an O vacancy near the interface of Al2O3 on As-terminated GaAs(001), 4.0 Å into the amorphous Al2O3 from interface 1, the upper As-terminated (001) face of GaAs against Al2O3, at a site bonded to 3 Al by hybrid DFT (HSE06) (remark: one site in one model; shallow levels aren't counted; a lower structure may be missing) → stable charge with the Fermi level at the VBM of GaAs 2 e, stable charge with the Fermi level at the CBM of GaAs 0.00 e